Q: What does DFT-r2SCAN give for an In atom (bonded to 5 O at 2.05 to 2.24 Å) in amorphous multicomponent oxide with In, Ga and Zn cations in a mole ratio of 1:2:1 (defect-free, quenched sample 2) (remark: such values missed their lab check, which had only other elements; a learned potential made the glass)?
A: The C_Q (e²qQ/h) of ¹¹⁵In is 256 MHz and the quadrupolar asymmetry is 0.58.

Q: What does LAK on r2SCAN geometries give for an In atom (neighbours O at 2.06, 2.16, 2.16, 2.20 and 2.21 Å; nearest metal Zn at 2.99 Å; 4.58 Å from the defect) at an O vacancy (charge +1; the missing O was bonded to 2 In and 2 Zn; nearest metals Zn at 2.0 Å, In at 2.0 Å, In at 2.4 Å, Zn at 2.8 Å and In at 3.4 Å) in amorphous multicomponent oxide with In, Ga and Zn cations in a mole ratio of 2:1:3 (remark: a learned potential made the glass; it may ionize in a larger cell; this form is never the stable one in HSE06)?
A: The l = 0 component of the spin population in the atom's PAW augmentation sphere is 0.002 electrons, the p component of the local spin magnetization in the PAW sphere is 0.000 electrons and the atomic d spin population ρ_d within the PAW radius is 0.000 electrons.

Task: estimate the DFT-PBEsol result for O diffusion along the coincidence interface of Mo(110) with Ti-terminated TiN(111) (matched at 14:13 surface cells, rotated by 0.8°, TiN strained by 0.2% and -2.7%) (remark: the same calculation in r2SCAN missed its lab check; an idealized interface).
Answer: substitutional oxygen energy relative to the most stable oxygen state there 2.12 eV and interstitial O energy relative to the most stable O site there 0.00 eV

Task: estimate the DFT-HSE06 result for Be and Hf co-doped wurtzite AlN (4.17% and 4.17% of cation sites, respectively) (stress-free, one quasi-random Al44Be2Hf2N48 cell) (remark: the same calculation in r2SCAN+rVV10 missed its lab check).
Answer: kt2 (electromechanical coupling) 8.4 %

Task: estimate the PBEsol (partly with r2SCAN force constants) + T-matrix and Boltzmann transport result for a beryllium dopant on a gallium site in ZnInGaO4 (R3m, No. 160) (ordered model, charge -1, no free-carrier scattering, averaged over directions) (remark: the same calculation in r2SCAN missed its lab check on dopants that give free carriers; the defect's scattering is probably a little low; the real, disordered material conducts heat much less well).
Answer: threshold defect concentration (10% decrease in lattice thermal conductivity κ_lat, 300 K) 5.9e+19 cm^-3

Task: estimate the B2GP-PLYP-D3(BJ)//ωB97X-D3(BJ) result for gaseous ZnMe(NMe2) (name: (dimethylamido)(methyl)zinc) (remark: not checked against measurements).
Answer: IP_vert 7.54 eV

Task: estimate the LAK + Landauer transport result for the fcc Cu(111) / D513 Pd2Al3(11-20) junction (listed from the bottom up, matched at 20:3 surface cells, strained by up to 1.1%, each crystal's close-packed rows turned from the last one's by 13°) (remark: the same calculation in r2SCAN missed its lab check on sharp joins of pure metals; an idealized interface).
Answer: RA 0.698 fΩ m², mean electron reflection probability for incidence from the lower Cu 56.7 %, mean interface reflection probability for electrons from the upper Pd2Al3 10.4 % and Landauer conductance per unit cross-sectional area 0.4802 ×10¹⁵ S/m²

Q: What does transition-state theory on r2SCAN+rVV10 give for the reaction OH* + Hthd → thd* + H2O (Hthd = 2,2,6,6-tetramethyl-3,5-heptanedione (enol)) on a-HfO2 with a surface OH coverage of 6.7 per nm² (2.39 nm² cell, gas at 10 Pa) (remark: this method missed its lab check on sticking probabilities; no saddle was found; one patch of a glass that a learned potential made; with estimated vibrations)?
A: The log10 γ (γ = reaction probability per collision) at 250 °C is 0.0.

Task: estimate the harmonic transition-state theory on optB88-vdW//rev-vdW-DF2 result for the reaction Ir(EtCp)(chd)* → Ir(chd)* + (EtCp)* on Ir(111) (chd: 1,3-cyclohexadiene) (remark: the same calculation in rev-vdW-DF2 missed its lab check on barriers; DFT didn't follow the whole path; the saddle is mainly another motion than the bond's breaking).
Answer: log10 k_f(200 °C) in s⁻¹ 8.0, log10 k_f(300 °C) in s⁻¹ 8.8, log10 k_f(400 °C) in s⁻¹ 9.4, log10 of the backward rate constant in site⁻¹ s⁻¹ at 300 °C and unit coverages -15.5 and log10 of the reaction probability per gas-surface collision at 300 °C 0.0

Q: What does LAK + Landauer transport give for the fcc Rh(111) / 4 atomic planes of CsCl-type RuAl(110) / fcc Rh(111) junction (listed from the bottom up, matched at 10:5:10 surface cells, strained by up to 3.2%, close-packed rows parallel, the two leads aligned) (remark: the same calculation in r2SCAN missed its lab check on sharp joins of pure metals; an idealized interface)?
A: The RA is 1.96 fΩ m², the mean electron reflection probability is 81.4 % and the Landauer conductance per unit cross-sectional area is 0.4161 ×10¹⁵ S/m².

Q: What does DFT-r2SCAN give for a self-supporting film (orientation (001), thickness 0.39 nm) of MoSi2 (I4/mmm, No. 139) (3 atomic layers, both faces Si-terminated and cut 1.29 Å above the next Mo layer) (remark: the relaxation wasn't fully converged; magnetic here, unlike the bulk, perhaps spuriously)?
A: The separation of atomic planes 1 and 2 from the top after relaxation is 1.222 Å and the separation of atomic planes 2 and 3 from the top after relaxation is 1.222 Å.

Q: What does r2SCAN+rVV10 give for h-BN-like GaN with 41.7% Sc substitution on the cation sublattice, layers constrained to be planar (clamped to the wurtzite phase's (0001) plane at 0% biaxial strain, one quasi-random Ga28Sc20N48 cell)?
A: The average Bader charge of Ga is 1.67 e, the average Bader charge of Sc is 1.87 e and the average Bader charge of N is -1.76 e.

Q: What does r2SCAN+rVV10 give for the 8-formula-unit anatase TiO2 cell containing 2 Nd_Ti and 1 oxygen vacancy (V_O) (lowest arrangement found, stress-free, space group P1) (remark: not checked against measurements; the anatase cell is probably only metastable; the anatase cell is partly reconstructed)?
A: The effective CN of Nd atoms is 6.3, the largest Nd displacement magnitude u_max from ideal positions is 0.88 Å and the largest O displacement magnitude u_max from ideal positions is 1.41 Å.

Task: estimate the ωB97X-D3(BJ) result for the gas-phase abstraction reaction of Al(CH3)2Cl with CH3 to give Al(CH2)(CH3)Cl and CH4.
Answer: r(C–H) of the reacting bond in the first reactant 1.10 Å, MBO of the reacting C–H bond in reactant 1 0.93, q_Hirshfeld(Al) in the first reactant 0.58 e and q_Hirshfeld(C) at the reaction site in the first reactant -0.31 e

Q: What does rev-vdW-DF2//r2SCAN+rVV10 give for the reaction Ge2H6(g) + Cl* → GeH3* + GeH3Cl(g) (exchange with a surface group; the two bonds swap partners) at a surface Ge atom next to Si on Si(001)-2x1:Cl (2.36 nm² cell) (remark: not checked against measurements; includes a rearrangement after desorption)?
A: The desorption energy of the gaseous product is -0.14 eV.

Task: estimate the transition-state theory on ωB97M-V//r2SCAN+rVV10 result for the reaction Si-H* + SiCl4 → Si-SiCl3* + HCl on Si(110) slab with one H adsorbed on each Si atom of the top layer (1.25 nm² cell, gas at 10 Pa) (remark: r2SCAN+rVV10 missed its lab check on sticking probabilities; with estimated vibrations).
Answer: log10(net TOF / s⁻¹) at 150 °C, without competing reactions -32.9, log10(net TOF / s⁻¹) at 250 °C, without competing reactions -26.5, log10(net TOF / s⁻¹) at 350 °C, without competing reactions -22.2 and log10(net TOF / s⁻¹) at 450 °C, without competing reactions -19.1